Calculated properties

## orthorhombic In₅P₄Sb (No. 44), -2.4% biaxial strain in the (100) plane
r2SCAN results
longest In bond length in the first coordination shell: 2.762 Å
ε_⊥ (normal to the (100) plane): 1.774 %